Computed values

[DFT-r2SCAN] Tl2PdBr2Cl2 in Cmmm: Fermi surface complexity factor at a hole concentration of 10²¹ cm⁻³ and 600 K = 0.5